Compound & Space group & System & Method & Remark & Formation enthalpy [eV] \\
\hline
InB4PSb4 & I-4 & neutral V_Sb, 30-atom cell, chemical potentials of the pure elements & LAK & doubtful: it includes the strain energy of another functional's geometry & 1.01 \\
Fe4Co4Ni5 & I4/m & neutral Ni vacancy (next to 4 Fe and 8 Ni), 26-atom cell, from the pure elements & MACE-MPA-0 (machine-learned potential) & - & 1.76 \\
BeCd3S2Te2 & R3m & neutral Cd_S (next to 1 Be), 32-atom cell, chemical potentials of the pure elements & DFT-HSE06 & doubtful: it includes the strain energy of another functional's geometry & 4.69 \\
Pt2Al3 & P-3m1 & neutral Pt vacancy, 45-atom cell, Pt-rich & PET-OMAD-S (machine-learned potential) & - & 3.16 \\
tungsten molybdenum germanide WMoGe4 & Cmmm & neutral V_W, 36-atom cell, chemical potentials of the pure elements & DFT-HSE06 & doubtful: it includes the strain energy of another functional's geometry & 1.97 \\
strontium scandium iridium germanide Sr2ScIr4Ge3 & P-4m2 & neutral Ir_i, 30-atom cell, chemical potentials of the pure elements & DFT-r2SCAN & - & 1.63 \\
Ge2Si & I4_1/amd & neutral V_Ge, 30-atom cell, Ge-rich growth conditions & PET-OMAD-S (machine-learned potential) & - & 2.73 \\
barium lanthanum silver sulfide BaLaAgS3 & C2/m & neutral V_Ag, 36-atom cell, chemical potentials of the pure elements & DFT-HSE06 & doubtful: it includes the strain energy of another functional's geometry & 1.49 \\
CoCu2Al4 intermetallic & R-3m & neutral Co_Cu, 28-atom cell, chemical potentials of the pure elements & DFT-r2SCAN & doubtful & -0.12 \\
Mg4Zn4S5Se3 & P3m1 & neutral V_Zn (site 1 of 4), 48-atom cell, chemical potentials of the pure elements & r2SCAN+rVV10 & - & 4.67 \\
TiAu2Sn & P4/mmm & neutral Sn vacancy, 32-atom cell, from the pure elements & PET-OMAD-S (machine-learned potential) & - & 1.90 \\
Cd8S7Se & R3m & neutral H_i, 48-atom cell, chemical potentials of the pure elements & DFT-PBEsol & - & 1.63 \\